amorphous SiO2 with 4.1 OH per nm², reaction O-H* + HfCp(NMe2)3 → O-Hf(C5H5)(NMe2)2* + HNMe2 (HfCp(NMe2)3 = (cyclopentadienyl)tris(dimethylamido)hafnium) at a full inhibitor layer of 1,2,4-triazole (bound by triazole + OH* → C2H2N3* + H2O; 3.4 per nm²), less one molecule per cell,, 1.45 nm² cell, gas at 10 Pa
functional: transition-state theory on optB88-vdW//r²SCAN+rVV10
remark: not checked against measurements; from a constrained structure, not a true saddle; one patch of a glass that a learned potential made; the slab has a lower form; with estimated vibrations
Arrhenius activation energy of the reaction from the adsorbed state at 250 °C: 0.49 eV
base-10 logarithm of the unimolecular rate constant from the adsorbed state in s⁻¹ at 250 °C: 5.5
log10 of the back-reaction rate constant in s⁻¹ at 250 °C: 0.7
log10 of the reactive uptake coefficient at 250 °C: -3.3

isolated neutral Rb–Cs atom pair, lowest electronic state found
functional: scalar-relativistic r²SCAN
splitting between the two lowest-energy electron configurations found (R = 0.35 Å): 0.28 eV
splitting between the two lowest-energy electron configurations found (R = 0.4 Å): 0.66 eV
splitting between the two lowest-energy electron configurations found (R = 0.5 Å): 0.03 eV
splitting between the two lowest-energy electron configurations found (R = 1 Å): 0.84 eV
splitting between the two lowest-energy electron configurations found (R = 1.1 Å): 0.20 eV
splitting between the two lowest-energy electron configurations found (R = 1.2 Å): 0.17 eV

4-formula-unit SrTiO3 perovskite supercell with 1 La substituted for Sr and 1 N for O, lowest arrangement found, stress-free, space group P1, pseudocubic axes a ≤ b ≤ c
functional: PBEsol on r²SCAN+rVV10 geometries
remark: this method missed its lab check
ε_∞ along a: 6.52
ε^∞_bb: 6.50
high-frequency dielectric constant along c: 7.44

gas-phase reaction [BaH2]2 → 2 BaH2
functional: ωB97M(2)//PBE0-D3(BJ)
remark: not checked against measurements
dissociation enthalpy ΔH at 298 K: 233.8 kJ mol⁻¹

polar orthorhombic (Pca21) HfO2 with Sr on 3.12% of the cation sites and compensating vacancies on 1.56% of the O sites, (111) film at 0% biaxial strain, one quasi-random Hf31SrO63 cell, single domain, axis 1 the long one and 3 along the polarization as counted from fluorite
functional: DFT-PBEsol
remark: not checked against measurements
elastic constant C44: 87 GPa
elastic constant C55: 84 GPa
elastic constant C66: 119 GPa

gas-phase reaction PPhCl2 → PCl2 + Ph
functional: PBE0-D3(BJ)
reactant P-C distance to the leaving group: 1.816 Å
cumulative Wiberg-Mayer bond order of the leaving ligand to the remaining fragment: 0.96
inverse compliance constant of the breaking bond: 304 N/m
Bader charge of the leaving ligand in the reactant: -0.48 e
unrelaxed electronic dissociation energy: 343 kJ mol⁻¹

H-covered Si(111), reaction GaCl3(g) + H* → GaCl2* + HCl(g) (exchange with a surface group; the two bonds swap partners) at a surface Si atom, 1.15 nm² cell
functional: r²SCAN+rVV10
R(Ga-Si) in the transition-state geometry, new bond: 2.57 Å
R(Cl-H) in the transition-state geometry, new bond: 1.63 Å
d(Si–H) at the TS (bond cleaved): 1.87 Å
d(Ga–Cl) at the TS (bond cleaved): 2.39 Å
minimum possible magnitude of the imaginary frequency at the saddle point: 840 1/cm

K adatom on freestanding monolayer 1T-HfS2
functional: DFT-HSE06
remark: a carrier spreads over the cell; such sites, shapes and spins missed their lab check
μ_spin, net, at charge 0: 1 μ_B
d(K–S) to the nearest neighbour at q = 0: 3.12 Å
K atom height h relative to the outer atomic plane of the sheet at charge 0: 2.32 Å
K Bader charge, charge state 0: 0.90 e

Zr in place of one Ni atom 0.2 Å below the Al/Ni-terminated NiAl(110) surface
functional: BEEF-vdW on rescaled rev-vdW-DF2 geometries
remark: the same calculation in rev-vdW-DF2 missed its lab check on pure metals
E_f(Zr_Ni) vs. solid Zr and FM bulk Ni: 1.03 eV
energy of segregation from the corresponding site 4.2 Å deep to this site (negative if favorable): -1.39 eV

amorphous oxide with a metal composition of In:Ga:Zn = 3:1:1, mean spectrum of 8 random O atoms, defect-free, quenched sample 3, 1 eV broadening, energy scale calibrated to ZnO's measured peak
functional: r²SCAN with a full core hole
remark: such values missed their lab check; a learned potential made the glass
rising-edge energy at 0.25 Mb in the O K-edge absorption spectrum: 531.85 eV
intensity-weighted mean energy of the O K-edge absorption (528–548 eV): 538.46 eV
O K-edge XANES peak energy (peak 1 of 2): 533.6 eV
O K-edge NEXAFS peak energy (2nd peak out of 2): 538.5 eV

monoclinic HfO2 [P2_1/c], O-site F complexed with O-site F, charge -1, spin 1/2, on the O site with 3 Hf at a mean 2.08 Å and the O site with 3 Hf at a mean 2.08 Å, about C1 symmetry, nucleus: F with 3 Hf at 2.23 to 2.33 Å, 1 F at 2.28 Å and 2 O at 2.53 to 2.54 Å, part of the defect, 2.23 Å from the atom with the most spin
functional: DFT-HSE06
remark: in a test radical the isotropic part was over 25% off the all-electron value
isotropic part of the fluorine-19 hyperfine coupling: 15.9 MHz
axial component b of the fluorine-19 hyperfine interaction (A∥ = a_iso + 2b): 15.2 MHz

HfZrO4 [Pc], Zr-site La, polar orthorhombic phase, Hf and Zr in alternate (001) planes, charge 0, spin 1/2, about C1 symmetry, nucleus: Hf with 7 O at 2.02 to 2.27 Å, 4.02 Å from the atom with the most spin
functional: DFT-HSE06
remark: a lower, rearranged state exists; the isotropic part lacks core polarization
¹⁷⁷Hf Fermi contact hyperfine interaction: 16.1 MHz
axial part (A∥ − A_iso)/2 of the ¹⁷⁷Hf hyperfine tensor: 4.93 MHz

MoOBr4 [P-1]
functional: r²SCAN+rVV10//rev-vdW-DF2
remark: not checked against measurements; has imaginary modes
harmonic enthalpy of formation at 298 K from solid Mo, O2 gas at 1 bar and Br2 gas at 1 bar: -1.074 eV/atom

BCl_ads → B_ads + Cl_ads on the (110) surface of molybdenum
functional: optB88-vdW//rev-vdW-DF2
remark: not checked against measurements
reaction energy for separately adsorbed reactants and products: -0.68 eV

unmodified tungsten (110), ordered monolayer of the amine C6H7N (R-NH2 → RNH2*, R = phenyl), 4.04 molecules per nm², 2 per cell
functional: rev-vdW-DF2
remark: not checked against measurements
reaction energy per molecule relative to the uncoated surface and gas-phase molecules (negative = favorable): -1.37 eV
energy change per unit area on reaction of the gas with the uncoated surface (negative if energy is released): -5.5 eV/nm²
WF of the uncoated surface: 5.10 eV

YF3(010), reaction Y* + pyridine(g) → Y(py)* (py = pyridine) at a top Y atom (originally bonded to 8 F), 1.66 nm² cell
functional: RPBE//r²SCAN+rVV10
remark: not checked against measurements
reaction energy of the ligand's uptake: -0.18 eV

single Zn atom on freestanding 1H-WSe2 monolayer with an Se divacancy formed by removing the top and bottom Se atoms of one column, at the transition state for passing through
functional: r²SCAN+rVV10
atom-to-midplane distance of the sheet: 1.11 Å
Bader charge of Zn: 0.10 e
Hirshfeld spin population of Zn, N↑ − N↓: 0.00 μ_B
spin moment of the whole cell (N↑ − N↓): 0 μ_B
shortest Zn-W distance: 2.52 Å
energy required to deform the sheet: 3.86 eV

vapor-phase reaction of CoCl2(TMEDA) with BH3 to form CoHCl(TMEDA) and BH2Cl, tmeda: tetramethylethylenediamine
functional: PW6B95-D3(BJ)//ωB97X-D3(BJ)
remark: not checked against measurements
enthalpy change from reactants to products at 298 K: 83.0 kJ mol⁻¹

β-Si3N4(0001) with 6.0 OH/nm² and 6.0 NH/nm², reaction O-H* + Hf(NMe2)4 → O-Hf(NMe2)3* + HNMe2 (Hf(NMe2)4 = tetrakis(dimethylamido)hafnium) at a full inhibitor layer of (dimethylamino)trimethylsilane (bound by SiMe3(NMe2) + H* → SiC3H9* + C2H7N; 2.0 per nm²), 1.50 nm² cell
functional: optB88-vdW//r²SCAN+rVV10
remark: not checked against measurements; the slab has a lower form
ΔE_rxn (separated reactants → adsorbed products): 0.00 eV
ΔE_rxn (separated reactants → separated products): -0.12 eV

amorphous ternary oxide containing indium and gallium in a mole ratio of 3 to 1, O atom (bonded to 4 In; 3.50 Å from the defect) at an O vacancy (charge 0; the missing O was bonded to 2 In and 1 Ga; nearest metals Ga at 1.6 Å, In at 2.2 Å, In at 2.6 Å, Ga at 3.0 Å and In at 3.6 Å)
functional: HSE06 on r²SCAN geometries
remark: such values missed their lab check; a learned potential made the glass
¹⁷O quadrupole coupling constant (C_Q): -2.34 MHz

m-ZrO2, Zr-site As, charge -2, spin 1/2, about C1 symmetry, nucleus: O with 2 Zr at 1.97 to 1.98 Å, 2.61 Å from the atom with the most spin
functional: DFT-HSE06
remark: this charge is never the stable one
local p-channel spin population (PAW-sphere projection): 0.021 electrons

CH3CH2CHC adsorbed on Ru/Si-terminated CsCl-type RuSi(110)
functional: r²SCAN+rVV10//rev-vdW-DF2
remark: the same calculation in rev-vdW-DF2 missed its lab check
formation energy relative to CH4(g) and H2(g): 3.57 eV

aqueous scission of the silicon–nitrogen bond in Si(OH)3-N(CH3)2 (a molecular model for SiCN) by HF in the presence of H3O⁺, 3 further explicit waters, etchant at 1 mol/L, its parts already together, associative path
functional: ωB97M-V/C-PCM//B3LYP-D4
remark: this method missed its lab check; ωB97M-V's Si-N barriers are far below those from measured etch rates
effective activation Gibbs energy at 25 °C (maximum rise above the lowest preceding minimum, reactants included): 38.8 kJ mol⁻¹
log10(k_Eyring/s⁻¹) per bond at 25 °C with 1 mol/L pre-associated etchant: 6.0

amorphous InGaZnO4 of low density (5.53 g/cm³), Zn atom (with a share of the trapped electrons; neighbours O at 1.96, 2.06 and 2.12 Å; nearest metal Ga at 2.55 Å; 1.65 Å from the defect) at an O vacancy (charge 0; the missing O was bonded to 2 In, 1 Ga and 1 Zn; nearest metals Ga at 1.4 Å, Zn at 1.6 Å, In at 2.5 Å, In at 2.9 Å and Ga at 3.1 Å)
functional: r²SCAN ΔSCF
remark: not checked against measurements; a learned potential made the glass
Zn 2p XPS binding energy shift vs. the mean over Zn atoms in the defect-free film: 0.04 eV

3C-GaP, Ga-site Ru
functional: DD-RSH-CAM
remark: less sure for a partly filled d or f shell
trap level E_t − E_v (+/0): 0.79 eV
trap depth E_c − E_t (+/0): 1.52 eV
trap level E_t − E_v (0/-): 1.45 eV
trap depth E_c − E_t (0/-): 0.86 eV

bare Cu(111) slab, reaction Hf(OiPr)4 → Hf(OiPr)3* + OiPr* (Hf(OiPr)4 = tetraisopropoxohafnium) at a full inhibitor layer of aniline (bound by aniline → C6H6N* + ½ H2; 5.4 per nm²), less one molecule per cell,, 1.48 nm² cell, gas at 10 Pa
functional: transition-state theory on r²SCAN+rVV10
remark: not checked against measurements; from a constrained structure, not a true saddle; with estimated vibrations
log10(ν / s⁻¹) of the reaction out of the adsorbed state at 250 °C: 11.9
base-10 logarithm of the unimolecular rate constant from the adsorbed state in s⁻¹ at 250 °C: -21.5

diamond (C), substitutional vanadium, in its lowest form at each charge
functional: DFT-HSE06
ε(0/-1) − E_VBM at ΔV/V = -1.5% (hydrostatic): 3.044 eV
ε(0/-1) − E_VBM at ΔV/V = +1.5% (hydrostatic): 2.999 eV
E_v-referenced 0/-1 charge-state transition energy at -2% biaxial strain in the (001) plane, most favourable orientation: 3.076 eV
E_v-referenced 0/-1 charge-state transition energy at +2% biaxial strain in the (001) plane, most favourable orientation: 2.790 eV
ε(0/-1) − E_VBM for the lowest-energy orientation under [110] uniaxial stress at -1% strain: 3.025 eV
ε(0/-1) − E_VBM for the lowest-energy orientation under [110] uniaxial stress at +1% strain: 2.963 eV

interfacial S in the Rh(111)/N-TiN(111) coincidence interface (N-terminated TiN), substituting on the most compressed Rh site, one solute atom per 1.00 nm², matched at 16:13 surface cells, rotated by 13.9°, TiN strained by -0.4% and -0.4%
functional: DFT-r2SCAN
remark: not checked against measurements; an idealized interface, with no sites tried inside the TiN
ΔE_seg (bulk Rh substitutional reference, negative = exothermic segregation): -1.18 eV

Ge-H cleavage reaction between the HF2⁻ anion and SiGe in aqueous media (cluster model: Ge(SiH3)2(OH)-H), 3 further explicit waters, etchant at 1 mol/L, direct path with no adduct
functional: r²SCAN-D4/SMD//B3LYP-D4
remark: this method missed its lab check; the change with temperature is unreliable; ωB97M-V's barriers for Ge and SiGe are far above those from measured etch rates
log10 of the Eyring rate constant per bond (s⁻¹) at 80 °C and 1 M etchant: -2.5

LiPdIn2 [Fm-3m], r2SCAN structure
functional: DFT-PBEsol
ρ₀λ figure of merit in the constant-mean-free-path approximation: 12.1 ×10⁻¹⁶ Ω m²

the reaction AlHCl2* → AlHCl* + Cl* on Al-terminated RuAl(100)
functional: optB88-vdW//rev-vdW-DF2
remark: the same calculation in rev-vdW-DF2 missed its lab check
activation energy (E_a) relative to the adsorbed reactant state: 0.56 eV
transition-state energy referenced to the vapour-phase reactant: -1.97 eV

reaction SiF* + H* → HF* + Si* on Ru(0001)
functional: RPBE//rev-vdW-DF2
remark: not checked against measurements
reaction energy for separately adsorbed reactants and products: 2.03 eV